crystal & case & theory & remark & result \\
\hline
amorphous N57.14Si42.86 & Ir_Si center, site-averaged & HSE06 hybrid DFT & this method failed its lab check in oxides; a learned potential made the glass & effective Hubbard U in charge state 0 0.84 eV; effective Hubbard U in charge state -1 1.24 eV; effective Hubbard U in charge state -2 0.68 eV \\
amorphous HfO2 & interstitial Fe, mean over sites & HSE06 hybrid DFT & this method failed its lab check; a learned potential made the glass & effective Hubbard U in charge state +3 1.80 eV; effective Hubbard U in charge state +2 2.04 eV; effective Hubbard U in charge state +1 0.81 eV \\
amorphous O63.64La18.18Hf18.18 & Ta_Hf center, site-averaged & HSE06 hybrid DFT & this method failed its lab check; a learned potential made the glass & effective Hubbard U in charge state 0 0.10 eV \\
amorphous O60Al40 & substitutional vanadium on the Al site, site-averaged & HSE06 hybrid DFT & this method failed its lab check; a learned potential made the glass & effective Hubbard U in charge state +1 1.50 eV; effective Hubbard U in charge state 0 2.28 eV \\